First-principles data

Q: What does BEEF-vdW give for PdSn$_{4}$ (space group No. 12)?
A: The average DOS within approximately ±0.4 eV of the Fermi level is 0.448 states/eV per atom.

Task: estimate the PBEsol result for neutral antisite indium on the lanthanum sublattice (InLa) (14-fold site) in La$_{9}$In$_{3}$C$_{2}$ (space group No. 164) (simulation box of 28 atoms).
Answer: average DOS within approximately ±0.4 eV of the Fermi level 0.830 states/eV per atom

Task: estimate the PBEsol result for V$_{3}$Se$_{4}$ (space group No. 12).
Answer: average DOS within approximately ±0.4 eV of the Fermi level 0.631 states/eV per atom, electron spin polarization in an energy window around E$_{F}$ 15.52 % and maximum local spin moment 1.504 μB

Q: What does PBEsol give for ordered In$_{0.75}$Al$_{0.25}$As (space group No. 166)?
A: The average DOS within approximately ±0.4 eV of the Fermi level is 0.463 states/eV per atom.

Task: estimate the LDA result for HfTaV$_{2}$Ge$_{2}$ (space group No. 63).
Answer: average DOS within approximately ±0.4 eV of the Fermi level 0.491 states/eV per atom

Task: estimate the WC result for an indium-on-palladium substitution (InPd) (site 1 of 3) in Ca$_{2}$Pd$_{4}$AgSb$_{3}$ (space group No. 115) (12.5% In-doped).
Answer: average DOS within approximately ±0.4 eV of the Fermi level 0.427 states/eV per atom

Q: What does MS-B86bl give for CaLa$_{2}$SnO (space group No. 123)?
A: The average DOS within approximately ±0.4 eV of the Fermi level is 0.731 states/eV per atom.

Q: What does PBEsol give for a tin-on-manganese substitution (SnMn) in L12 MnNi$_{3}$ (space group No. 221) (25% Sn-doped)?
A: The average DOS within approximately ±0.4 eV of the Fermi level is 1.075 states/eV per atom, the electron spin polarization in an energy window around E$_{F}$ is 7.58 %, the cell spin magnetic moment is 14.34 μB and the maximum local spin moment is 3.132 μB.

Task: estimate the optB88-vdW result for Mo$_{4}$BSi (space group No. 124).
Answer: average DOS within approximately ±0.4 eV of the Fermi level 0.713 states/eV per atom

Q: What does r2SCAN+rVV10 give for Sc$_{3}$RuCoAl$_{3}$Ga (space group No. 174)?
A: The average DOS within approximately ±0.4 eV of the Fermi level is 0.528 states/eV per atom.

Task: estimate the r2SCAN result for Co7Ni5 (space group Pmm2).
Answer: average DOS within approximately ±0.4 eV of the Fermi level 0.957 states/eV per atom, electron spin polarization in an energy window around E$_{F}$ -74.01 % and maximum local spin moment 1.901 μB

Task: estimate the PBEsol result for a neutral Pt-on-Ag antisite (next to 6 Ag and 6 Pt) in Pt4Ag5 (space group I4/mmm) (27-atom cell).
Answer: average DOS within approximately ±0.4 eV of the Fermi level 0.773 states/eV per atom

Task: estimate the LDA result for δ-Al$_{3}$Ni$_{2}$.
Answer: average DOS within approximately ±0.4 eV of the Fermi level 0.276 states/eV per atom

Q: What does AM05 give for a neutral nitrogen interstitial ($\mathrm{N_{i}}$) in RhIn$_{5}$ (space group No. 51) (simulation box of 24 atoms)?
A: The average DOS within approximately ±0.4 eV of the Fermi level is 0.379 states/eV per atom.

Q: What does optB86b-vdW give for TiW$_{2}$NbO$_{8}$ (space group No. 25)?
A: The average DOS within approximately ±0.4 eV of the Fermi level is 0.451 states/eV per atom.

Task: estimate the r2SCAN result for Mg3HfCo8 (space group P3m1).
Answer: average DOS within approximately ±0.4 eV of the Fermi level 0.827 states/eV per atom, electron spin polarization in an energy window around E$_{F}$ -56.76 % and maximum local spin moment 1.722 μB

Q: What does SG4 give for a bromine-on-oxygen substitution (BrO) in Sc$_{9}$In$_{3}$O$_{2}$ (space group No. 164) (substituted fraction x = 1/4)?
A: The average DOS within approximately ±0.4 eV of the Fermi level is 0.920 states/eV per atom.

Task: estimate the optB88-vdW result for a sulfur-on-tellurium substitution (STe) in CdI2-type HfTe$_{2}$ (substituted fraction x = 1/18).
Answer: average DOS within approximately ±0.4 eV of the Fermi level 0.237 states/eV per atom

Q: What does vdW-DF-cx give for Ba$_{2}$Au$_{3}$CuAs$_{4}$ (space group No. 21)?
A: The average DOS within approximately ±0.4 eV of the Fermi level is 0.362 states/eV per atom.

Task: estimate the PBEsol result for a neutral O vacancy (next to 1 Ta and 1 Ti) in Sr4TaTi3O12 (space group Im-3m) (40-atom cell).
Answer: average DOS within approximately ±0.4 eV of the Fermi level 0.225 states/eV per atom

Task: estimate the r2SCAN+D3(BJ)+SOC result for ScTa$_{3}$Nb$_{5}$ (space group No. 44).
Answer: average DOS within approximately ±0.4 eV of the Fermi level 1.309 states/eV per atom

Q: What does PBEsol give for Au7In6Sb2 (space group P-3m1)?
A: The average DOS within approximately ±0.4 eV of the Fermi level is 0.387 states/eV per atom.

Task: estimate the r2SCAN+SOC result for In substituting for Bi in Ni5GaBi (space group P4/mmm) (1 in 4).
Answer: average DOS within approximately ±0.4 eV of the Fermi level 0.781 states/eV per atom

Q: What does PBEsol give for Ag substituting for Au in B11 TiAu (space group P4/nmm) (12.5% Ag)?
A: The average DOS within approximately ±0.4 eV of the Fermi level is 0.592 states/eV per atom.